{"formula": "Cs2SnI6", "sg": "Fm-3m", "case": "+1.5% biaxial strain in the (001) plane", "xc": "DFT-PBEsol", "crystal density [g/cm³]": 4.887, "average nearest-neighbor distance ⟨d_NN⟩ [Å]": 3.140, "shortest bond length from I to its first coordination sphere [Å]": 2.866, "longest center-to-vertex distance in the I coordination polyhedron [Å]": 2.877, "relative change in the (001) interplanar spacing [%]": -1.845}
{"formula": "ordered Hf0.5Ti0.5O2", "sg": "P-4m2, tetragonal", "xc": "DFT-r2SCAN", "cell volume per atom [Å³/atom]": 10.4}
{"formula": "Bi2 Ga1 In1 O6", "sg": "P-3m1, trigonal", "xc": "MACE-MPA-0 (machine-learned potential)", "C11 [GPa]": 60.06, "C12 [GPa]": 202.8, "C13 [GPa]": 73.12, "C33 [GPa]": 178.9, "C44 [GPa]": -16.05}
{"formula": "ordered In0.5Ga0.5N", "sg": "P3m1, trigonal", "xc": "PET-OMat-S (machine-learned potential)", "C44 [GPa]": 61.33}
{"formula": "Ca2 O6 Sn1 Ti1", "sg": "P4/mmm, tetragonal", "xc": "DFT-PBEsol", "cell volume per atom [Å³/atom]": 12.2}
{"formula": "Si4 Ta1 V1 Zr2", "sg": "Pmmm, orthorhombic", "xc": "DFT-r2SCAN", "DOS within ~0.2 eV of E_F [states/eV per atom]": 0.425}
{"formula": "BaGaGeH", "sg": "P3m1", "xc": "DFT-PBEsol", "remark": "doubtful: the gap is so narrow that the bands may be crossed or inverted", "calculated direct gap E_g,dir [eV]": 0.143}
{"formula": "Ba2ZrTiO6", "sg": "P4/mmm", "xc": "DFT-PBEsol", "cell volume per atom [Å³/atom]": 13.6}